{"compound": "LiH2N", "space_group": "No. 113", "method": "LDA", "remark": "doubtful: it includes the strain energy of another functional's geometry", "ΔE relative to I-4 [meV/atom]": 8.65}